Simulation summary

| formula | symmetry | case | method | remark | result |
|---|---|---|---|---|---|
| rhombohedral Cd4SSeTe2 | No. 160 | -0.5% (0001) biaxial strain | PET-MAD-S 1.6 (machine-learned potential) | - | lowest zone-centre optic mode frequency (negative when imaginary) 25.45 cm^-1 |
| InGe2NbO8 | I-4m2 | - | DFT (PBEsol) | - | lowest zone-centre optic mode frequency (negative when imaginary) 96.35 cm^-1; mean clamped-ion dielectric constant 4.995; isotropic average of the lattice thermal conductivity tensor at 300 K 7.856 W/(m K); κph(300 K) perpendicular to the c axis 8.242 W/(m K); κL,c(300 K) 7.086 W/(m K); isotopically pure lattice thermal conductivity κ_pure at 300 K, averaged over x, y and z 7.900 W/(m K) |
| tetragonal Ag2ZnGeS4 | No. 121 | - | r2SCAN meta-GGA | - | lowest zone-centre optic mode frequency (negative when imaginary) 46.65 cm^-1 |
| rhombohedral magnesium cadmium sulfide (MgCd3S4) | No. 160 | - | DFT (PBEsol) | - | lowest zone-centre optic mode frequency (negative when imaginary) 33.84 cm^-1 |
| hexagonal lanthanum nickel arsenide (LaNiAs) | No. 194 | - | SevenNet-0 (machine-learned potential) | - | lowest zone-centre optic mode frequency (negative when imaginary) 65.72 cm^-1 |
| tetragonal Hg3SeTe2 | No. 119 | ε_[100] = -0.75%, uniaxial | PET-OMAD-S (machine-learned potential) | - | lowest zone-centre optic mode frequency (negative when imaginary) 13.13 cm^-1 |
| cubic intermetallic MnCo | No. 221 | +2.4% (110) biaxial strain | HSE06 hybrid DFT | doubtful | lowest zone-centre optic mode frequency (negative when imaginary) 213.4 cm^-1 |
| TiVAs | P4/nmm | - | DFT (PBEsol) | - | lowest zone-centre optic mode frequency (negative when imaginary) 104.5 cm^-1; e-ph resistivity at 300 K (I ∥ ab) 32.55 μΩ·cm; ρph(300 K) along c 129.5 μΩ·cm; e-ph coupling constant 0.600; electron MFP at 300 K 6.212 nm |